First-principles data

DFT-PBEsol gives Ge3Sn (space group R3m) a formation energy from the elements of 0.05 eV atom⁻¹.
hybrid DFT (HSE06) gives MnFe5 (space group F-43m) (at 5 GPa) (remark: doubtful: the run may have ended in a false, metastable or unconverged electronic or spin state) a net magnetization of 2.97 μ_B/atom.
DFT-PBEsol gives RbSrCaO6I (space group R3) (at 5 GPa) a lowest ω_opt(Γ) (< 0 if imaginary) of 97.98 cm⁻¹, an average ε_∞ of 3.362, a n_∞ (orientational average) of 1.833 and a n_e − n_o of 0.014.
DFT (r2SCAN) gives Ca3Ag (space group P-6m2) (remark: doubtful) a mean magnitude of the group velocity on the Fermi surface of 3.790 10⁵ m/s.
r2SCAN+rVV10 predicts that K2Ca2I5Br (space group P1) has a mean atomic volume of 42.3 A^3/atom.
Hartree-Fock predicts that LiScNiSi (space group F-43m) (+2.4% biaxial strain in the (001) plane) (remark: without LO-TO splitting) has a highest optical phonon frequency at Γ of 423 cm⁻¹.
DFT-PBEsol predicts that BaSrLaRuO6 (space group R3) (+3% uniaxial strain along [11-20]) (remark: not the ground state; without LO-TO splitting) has a highest optical phonon frequency at Γ of 709 cm⁻¹.
PET-OMat-S (machine-learned potential) predicts that VTaCN (space group P31m) has a K_0 of 275 GPa.
PET-OMat-S (machine-learned potential) predicts that Pb2CdS2Se (space group P-3m1) has a mean atomic volume of 25.8 A^3/atom.
DFT (r2SCAN) gives VGeAs (space group I4mm) a lowest ω_opt(Γ) (< 0 if imaginary) of 159.4 cm⁻¹.
DFT-PBEsol predicts that CaSb2SnO6 (space group R3) (remark: without LO-TO splitting) has a highest optical phonon frequency at Γ of 660 cm⁻¹.
DFT (r2SCAN) predicts that Ga3NP2 (space group P63mc) has a formation energy from the elements of -0.32 eV atom⁻¹.
hybrid DFT (HSE06) predicts that Ti2HfBi (space group P4/mmm) has a formation energy from the elements of -0.13 eV atom⁻¹.
DFT-PBEsol predicts that Ga3AlAs2Sb2 (space group R3m) (remark: without LO-TO splitting) has a highest optical phonon frequency at Γ of 355 cm⁻¹.
SCAN predicts that BeTa (space group Cmcm) (on the lattice of BeZr) has a near-Fermi-level density of states (DOS, window half-width ≈ 0.2 eV) of 0.746 states/eV per atom and a mean magnitude of the group velocity on the Fermi surface of 4.239 10⁵ m/s.
DFT-PBEsol gives CaZn7O8 (space group P3m1) (+2.25% biaxial strain in the (10-10) plane) a lowest ω_opt(Γ) (< 0 if imaginary) of 82.54 cm⁻¹.
DFT-PBEsol predicts that RuGe2 (space group Pnnm) has a formation energy from the elements of -0.10 eV atom⁻¹.
PET-OMat-S (machine-learned potential) predicts that VWPt2 (space group C2/m) has a mean atomic volume of 15.0 A^3/atom.
MACE-MPA-0 (machine-learned potential) gives TaWCo6 (space group P4/mmm) a mean atomic volume of 12.0 A^3/atom.
rVV10 gives CaBa2Br6 (space group R-3m) a VRH shear modulus G of 6.29 GPa, a VRH-averaged elastic modulus E of 16.81 GPa, an elastic tensor component C11 of 35.07 GPa, an elastic tensor component C12 of 13.66 GPa and an elastic tensor component C13 of 15.58 GPa.
AM05 gives Sr2HfTe4 (space group Pbam) a hole conductivity effective mass (directional harmonic mean) of 0.360 m_0.
LC-ωPBE predicts that MgZn4S4Se (space group R3m) (+3% biaxial strain in the (0001) plane) has a theoretical smallest direct gap of 7.503 eV.
DFT (r2SCAN) gives RbCdSbBr3Cl3 (space group P1) a total (electronic + ionic) dielectric constant of 12.1.
DFT (LDA) gives Rb4KH5 (space group R-3m) (-2% biaxial strain in the (0001) plane) a strain energy of 1.856 meV per atom and an average in-plane stress (tensile positive) of -0.626 GPa.
PBEsol+D3 predicts that InGaSSe2 (space group R3m) has a formation energy from the elements of -0.64 eV atom⁻¹.
hybrid DFT (HSE06) gives InGa2N2As (space group Imm2) (-1.5% biaxial strain in the (001) plane) a mean atomic volume of 15.8 A^3/atom.
DFT (LDA) gives In6NP4As (space group R3) (-1% biaxial strain in the (0001) plane) a mean atomic volume of 23.0 A^3/atom.
DFT-PBEsol predicts that NiCu3 (space group Pm-3m) (on the lattice of NiPt3) has a net magnetization of 0.00 μ_B/atom.
AM05 predicts that Ga5P4Sb (space group I-4m2) has a mean atomic volume of 21.7 A^3/atom.
PET-MAD-S 1.6+D3(BJ) (machine-learned potential) predicts that CsRbAgCl7 (space group I-4m2) (remark: doubtful: the cell and its end members may not have kept one structure) has a ΔE_mix vs. I4/mmm Cs2AgCl7 and I4/mmm Rb2AgCl7 of 0.508 meV per atom.
LDA+U+SOC gives YMnCo4 (space group F-43m) a net magnetization of 1.49 μ_B/atom.
hybrid DFT (HSE06) predicts that Sr2BiH2 (space group I4/mmm) has a mean atomic volume of 23.5 A^3/atom.